the aqueous species Hf(OH)₆²⁻ (octahedral, S = 0) was studied in ωB97M-V/SMD//B3LYP-D4 with no outer waters, where its smallest Wiberg bond order among the Hf–OH bonds equals 0.61 and its largest Wiberg index between hafnium and any coordinated OH⁻ equals 0.65.